{"compound": "Na at the coincidence-site interface formed by joining Cu(111) to Ru(0001)", "system": "solute on the most open Cu site, 0.72 nm² per solute atom, 13:12 surface-cell match, 16.1° rotation, Ru strain -2.7% and -2.7%", "method": "r2SCAN meta-GGA", "remark": "not checked against measurements; an idealized interface, with no sites tried inside the Ru", "segregation energy relative to a substitutional site in bulk Cu (negative = favorable segregation) [eV]": -0.26}
{"compound": "α-Al2O3", "space_group": "No. 167", "system": "F(O)-H(i), total spin moment of 0 μB in the +2 charge state and 1 μB in the +1 charge state, with a metastable structure in the +2 charge state", "method": "HSE06 hybrid DFT", "remark": "one charge is never the lowest (negative U); the pair isn't bound at some charges; one vibration describes it poorly; such values missed their lab check", "SHR in charge state +2, from the geometry of charge state +1": 34, "effective mode energy in charge state +2, one-dimensional +2/+1 configuration coordinate [meV]": 137, "effective mode energy in charge state +1, one-dimensional +2/+1 configuration coordinate [meV]": 70, "photoluminescence linewidth at 0 K for recombination of a valence-band hole with the defect in charge state +1 [eV]": 0.70}
{"compound": "V_O–2H complex near the Al2O3/Ga-terminated GaAs(001) interface", "system": "0.1 Å into the amorphous Al2O3 from interface 1, the upper cation-terminated (001) face of GaAs against Al2O3", "method": "TASK", "remark": "one site in one model; a metastable level in HSE06; the passivant doesn't stay bonded at the defect; includes a wider rearrangement of the stack; the same calculation in HSE06 missed its lab check", "(+4/+3) charge transition level above the VBM of GaAs [eV]": 0.48}
{"compound": "Rh", "space_group": "No. 225", "system": "brittle cleavage along a (111) sheet of Pb solutes occupying Rh lattice sites, Pb areal density 4.0 nm⁻², i.e. 1 per 4 in-plane primitive cells, uncharged cell, interlayer spacing 2.19 Å at the cut", "method": "r2SCAN meta-GGA", "remark": "r2SCAN probably overstates the clean faces' magnetism", "decohesion stress at 0.25 Å opening without atomic relaxation [GPa]": 23.4, "decohesion stress at 0.45 Å opening without atomic relaxation [GPa]": 27.2, "decohesion stress at 0.65 Å opening without atomic relaxation [GPa]": 25.4, "decohesion stress at 0.9 Å opening without atomic relaxation [GPa]": 20.8, "decohesion stress at 1.4 Å opening without atomic relaxation [GPa]": 11.8, "decohesion stress at 2.2 Å opening without atomic relaxation [GPa]": 3.93}
{"compound": "α-cristobalite SiO2(101) with 4.9 single silanols per nm²", "system": "surface O atom (bonded to Si, and to Fe of the adsorbate; 0.4 Å below the adsorbate-free surface's top heavy atom) beside the adsorbed product of the step O-Fe(C5H5)* + H2S → O-Fe(SH)* + CpH (earlier: FeCp2 binds at O-H and loses Cp as CpH), coverage 0.61 per nm²", "method": "r²SCAN on r²SCAN+rVV10 geometries", "remark": "the product may have lower forms", "ground-state QTAIM charge of O [e]": -1.46, "Q_Bader of O (final state, incl. core-hole charge) [e]": -0.84}
{"compound": "amorphous Al2O3 sandwiched between W(110) electrodes with 6.2 additional O atoms/nm²", "system": "Al atom (bonded to 6 O at 1.76 to 2.17 Å; bonded to the added O; 3.6 Å into the amorphous Al2O3 from the electrode's outer plane) at interstitial O (1.4 Å outside the electrode's outer plane) in a stack", "method": "r²SCAN ΔSCF", "remark": "atoms' shifts narrowly missed their lab check; one small model of the interface; the stack has a lower, rebuilt form; the shift's zero is unsure by a few tenths of an eV; the frozen core made Al's shifts 12% off in test molecules", "EB(Al 2p) − ⟨EB⟩(Al 2p in defect-free amorphous Al2O3, 3–5.5 Å from the metal) [eV]": -0.24}
{"compound": "(10-10) surface of AlN with one OH group bound to each outermost aluminum atom and one hydrogen atom to each outermost nitrogen atom", "system": "surface O atom (bonded to H and Al, and to Ti of the adsorbate; donating an H bond to O; level with the adsorbate-free surface's top heavy atom; one of 2 alike) beside intact adsorbed TiCl4, adsorbate coverage of 1.08 per nm²", "method": "r²SCAN ΔSCF on r²SCAN+rVV10 geometries", "remark": "its lab check passed, but had no case like this; the surface is metastable, as it has a lower form", "O 1s core ionization energy (relative to the vacuum level of the surface with no adsorbate, calibrated using one experimental peak) [eV]": 536.90}
{"compound": "titanium silicide TiSi2", "space_group": "No. 63", "system": "V_Si–B complex, lowest-energy Si site, B coordinated by 2 Si and 6 Ti", "method": "r2SCAN meta-GGA", "net Bader charge of boron [e]": -1.52, "B Bader volume [Å^3]": 14.6}
{"compound": "rearranged form of amorphous HfO2 with F, then modified (O replaced by 2 F: 0.8 per nm²)", "system": "recoil ejection of HfF from the surface, kick along the outward normal to the group HfF as a whole, which has 2 Hf-O and 5 Hf-F bonds to the surface and whose Hf lies 1.77 Å below the highest atom, 1.19 nm² cell at 0 K, one trajectory after a recoil of 16.41 eV, the departing fragment being the kicked atoms with any ligands that hung on them, less any that have broken away", "method": "r²SCAN molecular dynamics", "remark": "may be off, as the trajectory didn't conserve energy well; a learned potential made the glass", "local magnetic moment of the ejected fragment (atomic spheres) at 14.38 fs [μB]": 0.00, "local magnetic moment of the ejected fragment (atomic spheres) at 26.65 fs [μB]": 0.00, "local magnetic moment of the ejected fragment (atomic spheres) at 42.41 fs [μB]": 0.00, "local magnetic moment of the ejected fragment (atomic spheres) at 62.38 fs [μB]": 0.00, "local magnetic moment of the ejected fragment (atomic spheres) at 84.28 fs [μB]": 0.00, "local magnetic moment of the ejected fragment (atomic spheres) at 110.31 fs [μB]": 0.00}
{"compound": "In-Ga-Zn oxide (amorphous, 2:1:2 metal atomic ratio)", "system": "O atom (bonded to 2 Ga and 2 Zn; 3.41 Å from the defect) at an O vacancy holding one H (charge +1; as H on metal; the missing O was bonded to 1 In and 3 Zn; nearest metals Zn at 1.9 Å, Zn at 2.3 Å, Zn at 2.5 Å, In at 2.8 Å and Zn at 3.8 Å)", "method": "r2SCAN meta-GGA", "remark": "such values missed their lab check; a learned potential made the glass", "¹⁷O quadrupolar coupling constant C_Q [MHz]": 3.76, "quadrupolar asymmetry parameter ηQ": 0.74}
{"compound": "the product complex of the gas-phase ligand exchange WF6 + Ga(CH3)3 → W(CH3)F5 + Ga(CH3)2F", "system": "singlet", "method": "PW6B95-D3(BJ)//ωB97X-D3(BJ)", "remark": "not checked against measurements", "ΔH_298 with respect to the isolated reactants [kJ/mol]": -75.2}
{"compound": "B1 MgO", "system": "B(Mg)-Na(Mg), global-minimum configuration found for each charge state", "method": "r2SCAN meta-GGA", "remark": "the supercell may bias an open shell's anisotropy; not checked against measurements", "lowest principal value of the force dipole tensor at defect charge q = +1, Fermi level at the top of the valence band (positive when it dilates the crystal) [eV]": 3.9, "intermediate principal double-force moment of the defect (elastic dipole, positive = expansive), charge +1, Fermi level at the top of the valence band [eV]": 8.3, "largest elastic dipole eigenvalue at charge +1, Fermi energy at the valence-band maximum (positive if the lattice expands) [eV]": 12.8}
{"compound": "vanadium on Zr's site in free-standing monolayer ZrNCl (β)", "method": "HSE06 hybrid DFT", "remark": "such sites, shapes and spins missed their lab check", "total spin magnetisation (q = +1) [μB]": 0.0, "nearest-neighbor V–N distance in charge state +1 [Å]": 1.77, "V Bader charge, charge state +1 [e]": 2.04, "total spin magnetisation (q = 0) [μB]": 1, "nearest-neighbor V–N distance in charge state 0 [Å]": 1.84, "V Bader charge, charge state 0 [e]": 1.95}
{"compound": "Sc/F co-substituted polar orthorhombic Hf0.5Zr0.5O2, Sc at 3.12% of the cation sublattice and F at 1.56% of the anion sublattice", "system": "σ = 0, one Zr16Hf15ScO63F SQS supercell, coherent polarization reversal with polar/spacer layer exchange", "method": "HSE06 on r²SCAN+rVV10 geometries", "remark": "another path to the same state is lower", "calculated band-gap energy (at the transition state) [eV]": 6.29}
{"compound": "amorphous In-Ga oxide (In:Ga = 2:1)", "system": "O atom (bonded to 2 In and 1 Ga; 3.98 Å from the defect) at an O vacancy (charge +2; the missing O was bonded to 2 In and 1 Ga; nearest metals In at 2.0 Å, In at 2.1 Å, Ga at 2.4 Å, In at 2.9 Å and Ga at 3.4 Å)", "method": "LAK on r²SCAN geometries", "remark": "such values missed their lab check; a learned potential made the glass; includes a lasting rearrangement of the glass", "¹⁷O quadrupolar coupling constant C_Q [MHz]": 5.65}
{"compound": "gaseous ZnCl(hmds)", "system": "name: (bis(trimethylsilyl)amido)chlorozinc", "method": "binary-encounter-Bethe (BEB) theory on G0W0 levels//ωB97X-D3(BJ)", "remark": "not checked against measurements", "total ionisation cross section σ_ion for 10 eV electrons [Å²]": 0.116, "total ionisation cross section σ_ion for 12 eV electrons [Å²]": 0.966, "total ionisation cross section σ_ion for 15 eV electrons [Å²]": 4.46, "total ionisation cross section σ_ion for 20 eV electrons [Å²]": 12.4, "total ionisation cross section σ_ion for 30 eV electrons [Å²]": 23.4, "total ionisation cross section σ_ion for 50 eV electrons [Å²]": 32.0}